First-principles data

[PBEsol+SOC] MnFe8Ni3 (#47): calculated bandgap = 0.00 eV
[PBEsol] plutonium trifluoride (#194), under uniaxial strain of +1.6% in the [11-20] direction (remark: doubtful: the gap is so narrow that the bands may be crossed or inverted): calculated bandgap = 0.07 eV
[HSE06] monoclinic barium bismuthate (#12), under uniaxial strain of -1.5% in the [001] direction: calculated bandgap = 0.87 eV
[HSE06] tetrapalladium sulfide (#114): calculated bandgap = 0.00 eV
[r2SCAN+D3(BJ)] C4H5F3O3 (#2), at 1.5 gigapascals: calculated bandgap = 5.40 eV
[HSE06] Hf2CoCu3Al2 (#156), under uniaxial strain of +0.8% in the [11-20] direction: calculated bandgap = 0.00 eV
[HSE06] RaAgSF (#129), uniaxial [001] strain of +3%, laterally clamped: calculated bandgap = 2.18 eV
[HSE06+D3] monoclinic benzene (C6H6) (P21/c), -1.5% biaxial strain in the (001) plane: calculated bandgap = 5.38 eV
[PBEsol] HfRhCoGa (#216), shear strain of +1.2% between the [110] and [001] directions: calculated bandgap = 0.00 eV
[PBE0] Sn3Mg2Se2Te3 (#71), ε_biax = +1.5% in the (001) plane: calculated bandgap = 1.29 eV
[SG4] NaZn2AlSe4 (#121): calculated bandgap = 1.55 eV
[HSE06] Mg2Pb3S3Se2 (Imm2), at 6 GPa: calculated bandgap = 0.78 eV
[HSE06] Tl2CaMn2Te4 (#12): calculated bandgap = 1.91 eV
[evGW0@r2SCAN] ordered WSSe0.5Te0.5, 2D form: calculated bandgap = 2.42 eV
[DD-PBE0] NaLiHfTeO6 (#146): calculated bandgap = 6.07 eV
[HSE06@PBE] ordered GaTe0.25Se0.75 (#186), under uniaxial strain of +1% in the [1-100] direction: calculated bandgap = 0.99 eV